{"formula": "clean rutile TiO2 (110) surface", "case": "ordered monolayer of the carboxylic acid C13H23F3O2 (R-COOH → RCOO* + H*, R = 12,12,12-trifluorododecyl, H* on a surface anion)", "xc": "optB88-vdW on rev-vdW-DF2 geometries", "remark": "not checked against measurements; sensitive to the slab's thickness; a small difference, which magnifies errors", "reaction energy per added molecule (on going from 2.61 to 3.49 per nm², negative if favourable) [eV]": -2.8}